First-principles data

NH adsorbate layer on the Si termination of C49-TiSi2(021) (axis convention a < c < b), 1.36 nm² cell
functional: RPBE//rev-vdW-DF2
remark: not checked against measurements
average formation energy per adsorbate with respect to NH3 and H2 gases, 0.7 adsorbates/nm²: -0.35 eV
average formation energy per adsorbate with respect to NH3 and H2 gases, 2.2 adsorbates/nm²: -0.29 eV
average formation energy per adsorbate with respect to NH3 and H2 gases, 3.7 adsorbates/nm²: -0.24 eV
average formation energy per adsorbate with respect to NH3 and H2 gases, 5.9 adsorbates/nm²: -0.19 eV
average formation energy per adsorbate with respect to NH3 and H2 gases, 7.4 adsorbates/nm²: -0.11 eV

adlayer of ZrCp on Si-terminated ZrSi2(021) (axes c < a < b), 1.53 nm² cell
functional: rev-vdW-DF2
remark: not checked against measurements; at best metastable in rev-vdW-DF2; a forced packing, past saturation
average formation energy per adsorbed species at 6.6 per square nanometre, referred to solid zirconium and the gases CH4 and H2: 5.02 eV

(111) facet of Al3Sc, Al/Sc-terminated, with adsorbed CH3O, 1.16 nm² cell
functional: r2SCAN+rVV10//rev-vdW-DF2
remark: not checked against measurements
coverage-dependent average formation energy per adsorbate, θ = 0.9 nm⁻², relative to CH4, H2O and H2 in the gas phase: -0.56 eV
coverage-dependent average formation energy per adsorbate, θ = 3.4 nm⁻², relative to CH4, H2O and H2 in the gas phase: -0.48 eV
coverage-dependent average formation energy per adsorbate, θ = 5.2 nm⁻², relative to CH4, H2O and H2 in the gas phase: -0.41 eV
coverage-dependent average formation energy per adsorbate, θ = 6.9 nm⁻², relative to CH4, H2O and H2 in the gas phase: -0.32 eV
coverage-dependent average formation energy per adsorbate, θ = 8.6 nm⁻², relative to CH4, H2O and H2 in the gas phase: -0.22 eV
coverage-dependent average formation energy per adsorbate, θ = 10.3 nm⁻², relative to CH4, H2O and H2 in the gas phase: -0.10 eV

CH3C adsorbate layer on Si-terminated PtSi(011), indexed with b < a < c, 1.58 nm² cell
functional: rev-vdW-DF2
remark: not checked against measurements; the surface itself rearranges; at best metastable in rev-vdW-DF2
average formation energy per adsorbate with respect to CH4 and H2 gases, 5.1 adsorbates/nm²: 2.40 eV
average formation energy per adsorbate with respect to CH4 and H2 gases, 8.2 adsorbates/nm²: 2.60 eV

Si-terminated NiSi2(111) with an adlayer of CH3O, 1.15 nm² cell
functional: r2SCAN+rVV10//rev-vdW-DF2
remark: not checked against measurements; the surface itself rearranges; at best metastable in rev-vdW-DF2; may be far too high, as forms that rebuild the surface were set aside
coverage-dependent average formation energy per adsorbate, θ = 12.2 nm⁻², relative to CH4, H2O and H2 in the gas phase: 0.77 eV

an adlayer of NH on Mo(321), 1.11 nm² cell
functional: optB88-vdW//rev-vdW-DF2
average formation energy per adsorbate with respect to NH3 and H2 gases, 12.6 adsorbates/nm²: -1.09 eV
average formation energy per adsorbate with respect to NH3 and H2 gases, 14.4 adsorbates/nm²: -1.02 eV
average formation energy per adsorbate with respect to NH3 and H2 gases, 16.2 adsorbates/nm²: -0.96 eV

layer of Br adatoms on the Si-terminated (10-12) surface of NbSi2, 1.53 nm² cell
functional: RPBE//rev-vdW-DF2
remark: not checked against measurements; the surface itself rearranges; may be far too high, as forms that rebuild the surface were set aside
average formation energy per adsorbed species at 10.4 per square nanometre, relative to Br2 in the gas phase: -0.80 eV

(110) facet of CoSi2, Co/Si-terminated, with adsorbed CH3C, 1.21 nm² cell
functional: optB88-vdW//rev-vdW-DF2
remark: not checked against measurements; the surface itself rearranges
average formation energy per adsorbate with respect to CH4 and H2 gases, 8.2 adsorbates/nm²: 1.95 eV
average formation energy per adsorbate with respect to CH4 and H2 gases, 9.9 adsorbates/nm²: 2.15 eV